Computed values

Crystal	Space group	Method	Average volume per atom [Å³/atom]
GaO	F-43m, no. 216	DFT (PBEsol)	13.5
SrCa3Ag6Al2	R3m	DFT (PBEsol)	21.3